Simulation summary

Crystal & Symmetry & Case & Method & Remark & Result \\
\hline
a-InGaZnO$_{4}$ at a low density of 5.53 g/cm³ & - & Zn atom (bonded to 4 O at 1.91 to 2.06 Å), melt-quench model no. 4, without defects & HSE06 on r²SCAN geometries & such values missed their lab check; a learned potential made the glass & C_Q(⁶⁷Zn) -9.7 MHz \\
amorphous ternary oxide containing indium and zinc in a mole ratio of 2 to 1 & - & O atom (neighbours In at 2.05 Å (which has 4 O), In at 2.07 Å (4 O), In at 2.14 Å (6 O); 2.45 Å from the defect) at an O vacancy holding one H (charge +1; as H on metal; the missing O was bonded to 2 In and 2 Zn; nearest metals In at 2.1 Å, Zn at 2.2 Å, Zn at 2.6 Å, In at 2.6 Å and Zn at 3.3 Å) & LAK on r²SCAN geometries & such values missed their lab check; a learned potential made the glass & ¹⁷O C_Q 4.19 MHz; electric field gradient asymmetry parameter 0.28 \\
methylated amorphous SiO2 (a model of SiOCH), with 2.8 Si-CH3 and 1.4 OH per nm² & - & reaction O-H* + Hf(MeCp)2Me2 → O-Hf(MeCp)2Me* + CH4 (Hf(MeCp)2Me2 = dimethylbis(methylcyclopentadienyl)hafnium), 1.45 nm² cell, gas at 10 Pa & transition-state theory on optB88-vdW//r²SCAN+rVV10 & r2SCAN+rVV10 missed its lab check on sticking probabilities; one patch of a glass that a learned potential made; the slab may have a lower form & Arrhenius activation energy for reaction from the adsorbed state (250 °C) 0.36 eV; lg(k/s⁻¹) for the reaction starting from the adsorbed state, 250 °C 7.8; log10 of the reverse rate constant in s⁻¹ at 250 °C -12.9; log10 of the fraction of impinging molecules that react at 250 °C -1.2 \\
GaAs & - & As-site O, charge +1, atom: Ga with 1 O at 2.02 Å and 3 As at 2.45 to 2.51 Å, 2.0 Å from the defect & PBEsol ΔSCF on r²SCAN geometries & such values missed their lab check, which had only other elements; one k-point can split like atoms by about 0.3 eV & change in gallium 2p binding energy from its perfect-crystal value 0.55 eV \\
cubic BAs & F-43m & Cu on B's site, charge -2, no free-carrier scattering & r²SCAN + T-matrix and Boltzmann transport & this method missed its lab check on dopants that give free carriers & phononic thermal conductivity at room temperature with 1 × 10¹⁷ defects per cubic centimeter 1420 W/mK; lattice thermal conductivity κ$_{L}$ (300 K, 1e18 defects/cm³) 1180 W/mK; κ$_{lat}$(300 K) at a defect concentration of 1×10¹⁹ cm⁻³ 534 W/mK; κ$_{L}$ at room temperature with 1 × 10²⁰ defects/cm³ 150 W/mK; κ$_{ph}$ (T = 300 K, n$_{def}$ = 1 × 10²¹ cm⁻³) 53.1 W/mK \\
non-polar orthorhombic (Pbcn) HfO2 with Ce on 6.25% of the cation sites, with the dopants filling adjacent cation planes in turn, normal to the polar phase's c axis & - & σ = 0, Hf$_{30}$Ce$_{2}$O$_{64}$ supercell & r²SCAN+rVV10 & - & mean Ce charge state from Bader partitioning, positive for electron loss 2.44 e; mean Hf charge state from Bader partitioning, positive for electron loss 2.74 e; mean O charge state from Bader partitioning, positive for electron loss -1.36 e \\
hydroxylated monoclinic HfO$_{2}$($\bar{1}$11) surface (2.3 terminal OH/nm², 2.3 bridging OH/nm²) & - & C atom (bonded to H and 2 C; one of 2 alike) of intact adsorbed thiophene, adsorbate coverage of 0.76 per nm² & r²SCAN ΔSCF on r²SCAN+rVV10 geometries & its lab check passed, but had no case like this & C 1s binding energy (referenced to the vacuum level of the adsorbate-free surface, calibrated to one measured line) 289.95 eV \\
polar Pca2₁ ZrO$_{2}$ containing Y on 6.25% of cation sites together with compensating O-site vacancies on 1.56% of O sites & - & coherently strained (001) film, 0% biaxial, disorder represented by one Zr$_{30}$Y$_{2}$O$_{63}$ quasirandom cell, single ferroelectric domain, 1-axis long, 3-axis parallel to the fluorite-referenced polarization & r²SCAN+rVV10 & not checked against measurements & piezoelectric coefficient e$_{33}$ -1.51 C/m2; piezoelectric coefficient e$_{31}$ -1.26 C/m2; piezoelectric coefficient e$_{32}$ -1.77 C/m2; piezoelectric coefficient e$_{15}$ -0.18 C/m2; piezoelectric coefficient e$_{24}$ 0.71 C/m2 \\
reaction Ru(chd)(CO)3* + O* → Ru(chd)(CO)2* + CO2* on Ru(10-11) & - & chd: 1,3-cyclohexadiene & rev-vdW-DF2 & this method missed its lab check; only an estimate, as no saddle converged & E$_{a}$ relative to separately adsorbed reactants 1.65 eV \\
decomposition of adsorbed Al(acac)(N(CH$_{3}$)$_{2}$)2 to adsorbed Al(acac)(N(CH$_{3}$)$_{2}$) and adsorbed N(CH$_{3}$)$_{2}$ on the Al/Ir-terminated (110) surface of IrAl & - & acac: acetylacetonate & harmonic transition-state theory on rev-vdW-DF2 & this method missed its lab check on barriers & base-10 logarithm of the forward reaction rate constant in s⁻¹ at 200 °C 6.2; base-10 logarithm of the forward reaction rate constant in s⁻¹ at 300 °C 7.5; base-10 logarithm of the forward reaction rate constant in s⁻¹ at 400 °C 8.4; base-10 logarithm of the per-site reverse rate constant in s⁻¹ at 300 °C and unit coverages 2.2; log10 of the reactive sticking probability at 300 °C 0.0 \\
hydroxylated monoclinic ZrO$_{2}$($\bar{1}$11) with 4.5 bridging OH nm⁻² & - & tricarbonyl(trimethylenemethane)ruthenium adsorbed on a full inhibitor layer of trimethoxy(propyl)silane (bound by Si(nPr)(OMe)3 + H* → SiC5H13O2* + CH4O; 2.3 per nm²), supercell area of 1.33 nm² & transition-state theory on optB88-vdW//r²SCAN+rVV10 & not checked against measurements; with estimated vibrations & log10 of the molecular desorption rate constant in s⁻¹ at 150 °C 12.0 \\
elementary step N(CH$_{3}$)$_{2}$* + * → CH$_{3}$NCH$_{2}$* + H* on Mo$_{3}$Si(110) with Si termination & - & - & harmonic transition-state theory on optB88-vdW//rev-vdW-DF2 & the same calculation in rev-vdW-DF2 missed its lab check on barriers & base-10 logarithm of the forward reaction rate constant in s⁻¹ at 200 °C 3.3; base-10 logarithm of the forward reaction rate constant in s⁻¹ at 300 °C 4.9; base-10 logarithm of the forward reaction rate constant in s⁻¹ at 400 °C 6.1; base-10 logarithm of the per-site reverse rate constant in s⁻¹ at 300 °C and unit coverages 8.4 \\